First-principles data

| Formula | Symmetry | System | Theory | Remark | Result |
|---|---|---|---|---|---|
| cubic Br3CsPb | Pm-3m | - | MACE-MPA-0 (machine-learned potential) | without LO-TO splitting | ω_max(Γ) 80 cm⁻¹ |
| tetragonal N11Na3V6 | P4bm | at 5 GPa | HSEsol | - | calculated minimum direct energy gap 2.041 eV |
| Sc2YAl3O9 | Cmmm | - | SevenNet-l3i5 (machine-learned potential) | - | volume 10.0 Å³ per atom |
| 2H delafossite AlCuO2 | - | - | GW (G0W0 from PBE) | - | calculated minimum direct energy gap 3.470 eV |